Calculations on the hafnium zirconium palladium arsenide HfZr2Pd4As4 (Pm) with r2SCAN meta-GGA yield a DOS(EF) of 0.10 per eV per atom.
With r2SCAN meta-GGA, we obtain for PdPt intermetallic (I41/amd) a DOS(EF) of 1.14 per eV per atom.